{"formula": "orthorhombic BaPt₃Zn₂", "sg": "Cmcm, No. 63", "xc": "the bands' velocities (r²SCAN, with PBEsol's spin-orbit correction)", "ħω_p (r2SCAN, incl. any SOC correction) [eV]": 2.50}
{"formula": "KBaCu2Sb2", "sg": "P4mm", "xc": "the bands' velocities (r²SCAN, with PBEsol's spin-orbit correction)", "ħω_p (r2SCAN, incl. any SOC correction) [eV]": 2.39}
{"formula": "cubic LuScAl₆", "sg": "Fm3̄m, No. 225", "case": "spin-orbit: if heavy", "xc": "the bands' velocities (r²SCAN, with PBEsol's spin-orbit correction)", "ħω_p (r2SCAN, incl. any SOC correction) [eV]": 5.97}
{"formula": "rhombohedral TaNbC₂", "sg": "R3̄m, No. 166", "case": "spin-orbit: if heavy", "xc": "the bands' velocities (r²SCAN, with PBEsol's spin-orbit correction)", "ħω_p (r2SCAN, incl. any SOC correction) [eV]": 7.24}
{"formula": "CaLaPt", "sg": "P4/mmm", "xc": "the bands' velocities (r²SCAN, with PBEsol's spin-orbit correction)", "ħω_p (r2SCAN, incl. any SOC correction) [eV]": 3.56}
{"formula": "rhombohedral Sc₂HfB₄N", "sg": "R3̄m, No. 166", "case": "spin-orbit: if heavy", "xc": "the bands' velocities (r²SCAN, with PBEsol's spin-orbit correction)", "ħω_p (r2SCAN, incl. any SOC correction) [eV]": 3.97}
{"formula": "trigonal NaIn₅Te₆", "sg": "P3̄m1, No. 164", "case": "spin-orbit: if heavy", "xc": "the bands' velocities (r²SCAN, with PBEsol's spin-orbit correction)", "ħω_p (r2SCAN, incl. any SOC correction) [eV]": 4.13}
{"formula": "rhombohedral Pt₆SbAsTe₂", "sg": "R3m, No. 160", "case": "spin-orbit: if heavy", "xc": "the bands' velocities (r²SCAN, with PBEsol's spin-orbit correction)", "ħω_p (r2SCAN, incl. any SOC correction) [eV]": 4.15}
{"formula": "Li3Pt4Ge", "sg": "Im-3m", "case": "spin-orbit: if heavy", "xc": "the bands' velocities (r²SCAN, with PBEsol's spin-orbit correction)", "ħω_p (r2SCAN, incl. any SOC correction) [eV]": 4.96}
{"formula": "orthorhombic Sc₄Sb₃Te", "sg": "Cmmm, No. 65", "xc": "the bands' velocities (r²SCAN, with PBEsol's spin-orbit correction)", "ħω_p (r2SCAN, incl. any SOC correction) [eV]": 3.41}
{"formula": "HfTaZnGa4Ge", "sg": "P2", "case": "spin-orbit: if heavy", "xc": "the bands' velocities (r²SCAN, with PBEsol's spin-orbit correction)", "ħω_p (r2SCAN, incl. any SOC correction) [eV]": 3.67}
{"formula": "hexagonal Sc₂TaB₆", "sg": "P6/mmm, No. 191", "case": "spin-orbit: if heavy", "xc": "the bands' velocities (r²SCAN, with PBEsol's spin-orbit correction)", "ħω_p (r2SCAN, incl. any SOC correction) [eV]": 5.04}